Simulation summary

At the rev-vdW-DF2 level, the reaction 2 Ru(chd)(CO)3(g) + 3 SiH3N(CH3)2(g) → Ru2Si3(s) + 2 C6H6(g) + 3 CH3NCH2(g) + 6 CO(g) + 8 H2(g) (chd: 1,3-cyclohexadiene) (remark: this method missed its lab check, putting depositions too far uphill) shows an electronic contribution to the reaction energy of 6.06 eV, a reaction free energy at 200 °C with each gas at 1 bar of -4.10 eV, a reaction free energy at 300 °C with each gas at 1 bar of -5.90 eV and a reaction free energy at 400 °C with each gas at 1 bar of -7.71 eV.